Calculated properties

Er2TeSe2 [Immm], (010) surface by r2SCAN+rVV10 => γ_surf 0.53 J/m²
CaCu9In2 [P4/mbm], (001) surface by DFT-r2SCAN => γ_surf 1.25 J/m²
chalcopyrite ZnGeP2 [I-42d], (001) surface by DFT-r2SCAN => γ_surf 1.00 J/m²
Cu5Zr12N18 [P-62m], (0001) surface by DFT-PBEsol => γ_surf 0.72 J/m²
triclinic Cl8GeH8S8Zn7(001) surface [P1, #1] by DFT-r2SCAN => γ_surf 0.21 J/m²
monoclinic BrO8Pa3(20-3) surface [C2/m, #12] by r2SCAN+rVV10 => γ_surf 0.72 J/m²
rhombohedral Pt7Y6Zn(02-21) surface [R-3, #148] by DFT-r2SCAN => γ_surf 1.17 J/m²
cubic F4INb2(100) surface [Im-3m, #229] by r2SCAN+rVV10 => γ_surf 0.24 J/m²
PdIn [Pm-3m], (110) surface by DFT-r2SCAN => γ_surf 0.88 J/m²
cubic Co2NTa4(111) surface [Fd-3m, #227] by DFT-r2SCAN => γ_surf 2.82 J/m²
trigonal In3Ni2(01-12) surface [P-3m1, #164], no spin by DFT-r2SCAN => γ_surf 1.18 J/m²
hexagonal tantalum disilicide(11-20) surface by DFT-r2SCAN => γ_surf 2.28 J/m²
tetragonal Ga4TmZr(001) surface [I-4m2, #119] by DFT-r2SCAN => γ_surf 0.87 J/m²
Ba2TiO3(TeO3) [R3], (01-15) surface by DFT-r2SCAN => γ_surf 0.61 J/m²
rhombohedral CoMo3Ti4(10-11) surface [R-3m, #166] by DFT-r2SCAN => γ_surf 2.47 J/m²
BaCN2 [R-3m], (01-12) surface by r2SCAN+rVV10 => γ_surf 0.40 J/m²
orthorhombic NiOV3(130) surface [Cmcm, #63] by DFT-r2SCAN => γ_surf 1.71 J/m²
orthorhombic BO6Tm3(021) surface [Cmc21, #36] by DFT-r2SCAN => γ_surf 1.10 J/m²
monoclinic Cd8Cu16PbS24Si7Te8(110) surface [Cm, #8] by DFT-r2SCAN => γ_surf 0.42 J/m²
orthorhombic GaRu3Sc2(131) surface [Cmmm, #65] by DFT-r2SCAN => γ_surf 1.99 J/m²
NiAs-type titanium arsenide(10-11) surface by DFT-r2SCAN => γ_surf 1.52 J/m²
monoclinic Au2Se3Si(100) surface [Cc, #9] by DFT-PBEsol => γ_surf 0.22 J/m²
orthorhombic K4Se4Sn(100) surface [Pnma, #62] by DFT-r2SCAN => γ_surf 0.21 J/m²
tetragonal CdO4Sb2(210) surface [P42/mbc, #135] by DFT-r2SCAN => γ_surf 0.41 J/m²